{"compound": "CoTeI", "space_group": "Pmmn", "method": "SCAN", "near-Fermi-level density of states (DOS, window half-width ≈ 0.2 eV) [states/eV per atom]": 0.311}
{"compound": "BaCaAuAs", "space_group": "No. 216", "system": "keeping the BaCaAuSb lattice", "method": "WC", "theoretical Eg (direct) [eV]": 0.780}
{"compound": "VPd2Au", "space_group": "P4/mmm", "system": "-0.75% uniaxial strain along [100]", "method": "AM05", "theoretical Eg [eV]": 0.00}
{"compound": "In3AlAs2Sb2", "space_group": "No. 42", "method": "DFT (r2SCAN)", "polycrystalline shear wave velocity [km/s]": 2.304, "Debye temperature from elastic constants [K]": 245.3}
{"compound": "Ca4YScS6", "space_group": "No. 12", "system": "keeping the Ca4YScSe6 lattice", "method": "DFT (r2SCAN)", "near-Fermi-level density of states (DOS, window half-width ≈ 0.4 eV) [states/eV per atom]": 0.424}
{"compound": "In3Ga2P3Sb2", "space_group": "No. 160", "method": "DFT (r2SCAN)", "formation energy per atom [eV per atom]": -0.23}
{"compound": "Cu5ZnAl2", "space_group": "No. 65", "method": "DFT (r2SCAN)", "mean atomic volume [Å³/atom]": 12.4}
{"compound": "Sr2CuN2", "space_group": "No. 139", "method": "PET-MAD-S 1.6 (machine-learned potential)", "remark": "without LO-TO splitting", "highest phonon wavenumber at q = 0 (without LO–TO splitting) [cm⁻¹]": 667}
{"compound": "spinel Mg2SiO4", "system": "uniaxial strain ε = +1.5% along [111]", "method": "DFT (LDA)", "energy difference ΔE with respect to the unstrained lattice [meV per atom]": 1.917, "applied uniaxial stress (σ > 0 for tension) [GPa]": 4.917}
{"compound": "PbHgTeSe", "space_group": "No. 8", "method": "DFT (r2SCAN)", "density ρ [g cm⁻³]": 7.064, "average nearest-neighbor distance [Å]": 2.799, "length of lattice vector a [Å]": 13.85, "b [Å]": 4.633, "lattice constant c [Å]": 9.220, "lattice parameter β (conventional cell) [degrees]": 102.4}
{"compound": "CrMnAl", "space_group": "I4mm", "method": "hybrid DFT (HSE06)", "remark": "without LO-TO splitting", "highest phonon wavenumber at q = 0 (without LO–TO splitting) [cm⁻¹]": 449}
{"compound": "Ag3BiTe4", "space_group": "I-42m", "method": "hybrid DFT (HSE06)", "formation energy per atom [eV per atom]": -0.08}
{"compound": "Mg3SSe2", "space_group": "Immm", "system": "-1% biaxial strain in the (001) plane", "method": "hybrid DFT (HSE06)", "theoretical Eg (direct) [eV]": 2.832}
{"compound": "SrAgO2", "space_group": "No. 12", "system": "uniaxial strain ε = +1.2% along [001]", "method": "DFT (r2SCAN)", "remark": "doubtful", "direction-averaged optical dielectric constant": 9.073, "orientationally averaged refractive index in the long-wavelength limit": 3.012}
{"compound": "cubic VFeSb", "method": "DFT (PBEsol)", "remark": "without LO-TO splitting", "highest phonon wavenumber at q = 0 (without LO–TO splitting) [cm⁻¹]": 283}
{"compound": "TiRhGe", "space_group": "P-62m", "method": "PET-MAD-S 1.6 (machine-learned potential)", "lowest optical phonon frequency at Γ (imaginary shown as negative) [cm⁻¹]": -53.84}
{"compound": "YScB4", "space_group": "No. 47", "system": "(1,1) superlattice", "method": "vdW-DF2", "near-Fermi-level density of states (DOS, window half-width ≈ 0.4 eV) [states/eV per atom]": 0.327, "GH [GPa]": 142.6, "polycrystalline Young's modulus (Hill) [GPa]": 330.8, "directionally averaged bare plasma frequency [eV]": 4.559, "direction-averaged ρλ [10⁻¹⁶ Ω m²]": 12.85, "Poisson's ratio (Hill)": 0.160}
{"compound": "SiTe2", "space_group": "No. 122", "system": "uniaxial strain ε = +0.8% along [001]", "method": "DFT (r2SCAN)", "energy difference ΔE with respect to the unstrained lattice [meV per atom]": 0.080, "applied uniaxial stress (σ > 0 for tension) [GPa]": 0.092}
{"compound": "YMn2Cu", "space_group": "No. 160", "system": "keeping the YMn2Zn lattice", "method": "DFT (PBEsol)", "remark": "doubtful", "average nearest-neighbor distance [Å]": 2.475, "mean Cu-site bond distance (CN = 6) [Å]": 2.455}
{"compound": "Ag2ZnTiS4", "space_group": "No. 82", "method": "AM05", "formation energy per atom [eV per atom]": -0.61}
{"compound": "B3N2P", "space_group": "No. 44", "system": "ε_biax = +2.4% in the (100) plane", "method": "DFT (r2SCAN)", "lowest optical phonon frequency at Γ (imaginary shown as negative) [cm⁻¹]": 386.7}
{"compound": "SnPb5Si2", "space_group": "No. 38", "method": "vdW-DF2", "formation energy per atom [eV per atom]": 0.29}
{"compound": "Zn2GaAl", "space_group": "C2/m", "system": "at 8 GPa", "method": "DFT (r2SCAN)", "remark": "without LO-TO splitting", "highest phonon wavenumber at q = 0 (without LO–TO splitting) [cm⁻¹]": 306}
{"compound": "Co2ZrGe2", "space_group": "No. 139", "system": "ε_biax = +1.6% in the (110) plane", "method": "DFT (r2SCAN)", "lowest optical phonon frequency at Γ (imaginary shown as negative) [cm⁻¹]": 129.8}